Crystal, Space group, Functional, Energy of formation [eV per atom]
AsInP2, Cm, PET-OMat-S (machine-learned potential), 0.09